Computed values

Within rev-vdW-DF2, Ta(ads) on Al3Ta(110) (Al termination, C precoverage 9.3 nm⁻²) (supercell area of 1.4 nm²) (remark: the surface itself rearranges; the layer rearranges into a lower form than its reference; the layer has a lower arrangement that the search missed; the search may have missed a lower arrangement of the layer; may include a further rebuilding of the surface) is found to have a shortest Ta–Al bond length between adsorbate and surface of 2.60 angstrom and a shortest Ta(adsorbate)–Ta(surface) bond length of 2.92 angstrom.